* clean TiN(100) versus NH2/NH-terminated amorphous Si3N4 (4.3 and 4.3 nm⁻², respectively), initial uptake of tris(cyclopentadienyl)lanthanum with no inhibitor, gas-phase precursor at a pressure of 10 Pa: transition-state theory on optB88-vdW//r2SCAN+rVV10 (no better than guessing on published processes) (remark: r2SCAN+rVV10 missed its lab check on sticking probabilities; first steps on ideal surfaces, not a film's selectivity; one patch of a glass that a learned potential made; the limits are for a further step that takes 1 s or no time; the slab has a lower form; this approach missed its lab check on selectivity; uptake on TiN(100) may be too high) lower limit of log10 of the uptake rate on TiN(100) over that on Si3N4 (150 °C) -2.8, lower limit of log10 of the uptake rate on TiN(100) over that on Si3N4 (250 °C) -3.2, lower limit of log10 of the uptake rate on TiN(100) over that on Si3N4 (350 °C) -3.4, upper limit of log10 of the uptake rate on TiN(100) over that on Si3N4 (150 °C) 0.0, upper limit of log10 of the uptake rate on TiN(100) over that on Si3N4 (250 °C) 0.0, upper limit of log10 of the uptake rate on TiN(100) over that on Si3N4 (350 °C) 0.0